Calculations on an O-for-N substitution (site 1 of 2) in β-silicon nitride (1 of 16 replaced) with GGA-PBE yield a calculated widest gap near the Fermi level of 4.158 eV and a calculated gap between filled and empty levels of 0.000 eV. When undoped Si3N4 (amorphous) is measured, the band gap is 5.0 eV (298 K).